First-principles data

According to HSE06, Hf incorporated on the Si sublattice neighboring antisite Si on the N sublattice in β-silicon nitride (lowest-energy configuration for each charge state) (remark: the pair may not be bound; not checked against measurements) has a (-/0) defect level above the top of the valence band of 3.37 eV, a pressure coefficient of ε(0/-1) − EV of 0 meV/GPa and a pressure coefficient of the energy separation from the (0/-1) level up to the CBM of 14 meV/GPa. At the DD-r2SCAN + one-dimensional multiphonon theory with HSE06 coupling level, Mg incorporated on the Si sublattice neighboring the O vacancy in α-quartz silica (spin magnetic moments of 1 and 0 μB in charge states -1 and -2, respectively, metastable in charge state -2) (remark: the repulsion is overstated; depends on where the coupling is taken; such values missed their lab check badly, and real capture can be far faster) shows a σn (direct multiphonon, 300 K, q = -1) of 1.2e-20 cm². According to PBEsol at r2SCAN's lattice, P incorporated on the Ge sublattice in zinc-blende SiGe (an ordered alloy, charge +1, Td symmetry, local vibrational mode: the 2nd highest of 2, degenerate, in a phonon gap) (remark: its lab check passed, but had no case like this) has a harmonic mode frequency ω (64-site supercell, Brillouin zone sampled at one point) of 243 1/cm. According to HSE06 on r2SCAN geometries, a Zn atom (bonded to 4 O; 3.21 Å from the defect) at an O vacancy (charge 0; the missing O was bonded to 3 In and 1 Zn; nearest metals In at 2.2 Å, In at 2.3 Å, Zn at 2.4 Å, Zn at 3.2 Å and Zn at 3.2 Å) in amorphous In-Ga-Zn-O (In:Ga:Zn = 2:1:3) (remark: such values missed their lab check; a learned potential made the glass; it may ionize in a larger cell; includes a lasting rearrangement of the glass; the sign means little, as η is near 1) has a C_Q(⁶⁷Zn) of -13.2 MHz. At the r2SCAN+rVV10 with HSE06 band edges level, Sc incorporated on the Ge sublattice in alpha-germanium selenide (best-case growth conditions for incorporation, μ_Sc = -4.28 eV and μ_Ge = 0 eV with the elemental standard states as zero) (remark: not checked against measurements) shows a formation energy (charge +1, Fermi level at VBM) of 0.86 eV, a formation energy (charge 0, Fermi level at VBM) of 2.20 eV, a formation energy (charge -1, Fermi level at VBM) of 3.31 eV and a formation energy for EF in the middle of the band gap of 1.54 eV. At the PBEsol level, a single Al atom adsorbed on the bare (-111) surface of monoclinic ZrO2 (remark: the same calculation in r2SCAN+rVV10 missed its lab check on metal adatoms) shows an E_ads (vs. isolated atom, negative = bound) of -2.599 eV. At the HSE06 ΔSCF on r2SCAN geometries level, Y incorporated on the Al sublattice neighboring the N vacancy in wurtzite aluminum nitride (charge +1, atom: Al with 3 N at 1.84 to 1.89 Å, 2.0 Å from the defect) (remark: such values missed their lab check, which had only other elements) shows an Al 2p binding energy shift with respect to the pristine bulk of 0.62 eV. According to HSE06 on r2SCAN geometries, an O atom (bonded to 3 In and 1 Ga; 3.03 Å from the defect) at interstitial H (charge +1; as a hydroxyl; nearest metals Ga at 2.5 Å, In at 2.6 Å, In at 2.8 Å, In at 2.8 Å and In at 3.1 Å) in amorphous In-Ga-Zn-O (In:Ga:Zn = 2:3:1) (remark: such values missed their lab check; a learned potential made the glass) has an oxygen-17 quadrupolar coupling C_Q of -2.74 MHz. At the r2SCAN on r2SCAN+rVV10 geometries level, a C atom (bonded to 2 H and C, and to 3 W of the surface) of intact adsorbed C2H4 on bare W(110) (coverage 0.88 per nm²) shows a Bader atomic charge q(C) in the electronic ground state of -0.55 e, a Bader charge of C with the core hole (hole charge included) of -1.24 e and a ΔN_Bader of the adsorbate (core-hole state minus ground state, overestimates charge transfer) of 0.70. At the r2SCAN+rVV10 level, the reaction O-InMe(dmp)* + H2O → O-In(OH)(dmp)* + CH4 (co-reactant's ligand exchange; following O-H* + InMe2(dmp) → O-InMe(dmp)* + CH4; the grafted In is bonded to one O and one OH of the surface; dmp = 3-dimethylaminopropyl) on hydroxylated wurtzite ZnO(0001), with 5.6 bridging OH per nm² (1.08 nm² cell) (remark: not checked against measurements; other bonds change too; the polar slab has an unscreened field; the reference surface relaxed to a lower form) shows a reaction energy from separated reactants to separated products of -0.58 eV, an E(adsorbed products) − E(separated reactants), before desorption of -0.70 eV and a desorption energy E_des (gaseous product) of 0.12 eV. At the rev-vdW-DF2 level, the reaction MoO2Br2* → MoOBr2* + O* on Mo(110) precovered with 10.7 Si per nm² (1.12 nm² cell) shows a transition-state Mo–O bond length for the bond being broken of 2.44 angstrom, a TS imaginary mode frequency with a frozen slab (absolute value) of 126 1/cm, a net charge on the adsorbate at the saddle point (Bader partitioning) of -2.82 e and a change in forward activation energy on including zero-point energy of -0.01 eV. According to rev-vdW-DF2, H loss from Si2H6* to give SiH3SiH2* and H* on the Si-terminated (112) facet of tetragonal-phase MoSi2 already carrying 16.9 F adatoms per nm² (supercell area of 1.24 nm²) (remark: this method missed its lab check on clean surfaces' barriers; the surface itself rearranges; the layer rearranges into a higher form than its reference, and a lower one may exist; the layer has a lower arrangement that the search missed; may include a further rebuilding of the surface) has an activation energy of the reverse reaction from the separately adsorbed products of 0.69 eV.